At the LDA level, a sheet of PbSn₂O₃ [Pmmn, orthorhombic] (thickness 1 layer) shows an electron affinity of 2.6 eV. At the GGA-PBEsol level, a (100)-oriented CuSnO₂ surface [I4mm, tetragonal] (3.8 Å thick) shows a work function of 4.8 eV. According to optB88-vdW, Hg on the Zn site (Hg_Zn) in B2 YZn [Pm-3m, cubic] (1/16 substitution) (remark: doubtful: it includes the strain energy of another functional's geometry) has a substitution energy of -0.3 eV. At the revPBE level, Li3InCo2O6 [C2/m] shows a bulk modulus of 112 GPa.